{"compound": "lanthanum iridium silicide (La₃Ir₃Si₇)", "space_group": "Amm2", "method": "r²SCAN", "elastic constant C44 [GPa]": 62.4, "elastic constant C55 [GPa]": 66.5, "elastic constant C66 [GPa]": 54.2}
{"compound": "AsPSr₃", "space_group": "P2₁/c", "method": "r²SCAN+rVV10", "elastic constant C46 [GPa]": 2.8}
{"compound": "barium ruthenium tantalum oxide (BaRuTaO₆)", "space_group": "P312", "method": "r²SCAN", "elastic constant C11 [GPa]": 203, "elastic constant C12 [GPa]": 105, "elastic constant C13 [GPa]": 59.1, "elastic constant C33 [GPa]": 106, "elastic constant C44 [GPa]": 33.1, "elastic constant C15 [GPa]": 16.1}
{"compound": "silver tin telluride (Ag₂SnTe₃)", "space_group": "Imm2", "method": "r²SCAN+rVV10", "elastic constant C44 [GPa]": 18.2, "elastic constant C55 [GPa]": 17.1, "elastic constant C66 [GPa]": 5.8}
{"compound": "magnesium vanadium selenide (MgV₂Se₄)", "space_group": "C2/m", "method": "r²SCAN", "elastic constant C46 [GPa]": -3.9}
{"compound": "zinc iridium fluoride (ZnIrF₆)", "space_group": "R-3", "method": "r²SCAN", "elastic constant C11 [GPa]": 59.8, "elastic constant C12 [GPa]": 11.6, "elastic constant C13 [GPa]": 36.7, "elastic constant C33 [GPa]": 91.3, "elastic constant C44 [GPa]": 39.3, "elastic constant C14 [GPa]": -16.7}
{"compound": "Pt3Sn2Bi", "space_group": "Cmcm", "method": "r²SCAN", "elastic constant C11 [GPa]": 172, "elastic constant C12 [GPa]": 120, "elastic constant C13 [GPa]": 89.2, "elastic constant C22 [GPa]": 172, "elastic constant C23 [GPa]": 90.7, "elastic constant C33 [GPa]": 255}
{"compound": "CrP4O12", "space_group": "P-1", "method": "r²SCAN+U", "elastic constant C45 [GPa]": -10.8, "elastic constant C46 [GPa]": -0.2, "elastic constant C56 [GPa]": 2.1}
{"compound": "Co₂F₈Ge", "space_group": "P-1", "method": "r²SCAN+U", "elastic constant C24 [GPa]": -1.5, "elastic constant C25 [GPa]": 9.4, "elastic constant C26 [GPa]": 11.1, "elastic constant C34 [GPa]": -32.9, "elastic constant C35 [GPa]": 1.7, "elastic constant C36 [GPa]": 7.3}
{"compound": "BiHfO₆Sb", "space_group": "P-31c", "method": "r²SCAN", "elastic constant C11 [GPa]": 280, "elastic constant C12 [GPa]": 133, "elastic constant C13 [GPa]": 98.8, "elastic constant C33 [GPa]": 154, "elastic constant C44 [GPa]": 71.3, "elastic constant C15 [GPa]": 18.1}
{"compound": "calcium copper manganese telluride (CaCuMnTe₃)", "space_group": "P2₁/m", "method": "r²SCAN+rVV10", "elastic constant C44 [GPa]": 24.4, "elastic constant C55 [GPa]": 16.5, "elastic constant C66 [GPa]": 27.2, "elastic constant C15 [GPa]": -1.5, "elastic constant C25 [GPa]": -4.1, "elastic constant C35 [GPa]": 0.4}
{"compound": "CCuNb₂ MAX phase", "method": "r²SCAN", "elastic constant C11 [GPa]": 308, "elastic constant C12 [GPa]": 169, "elastic constant C13 [GPa]": 126, "elastic constant C33 [GPa]": 263, "elastic constant C44 [GPa]": 26.8}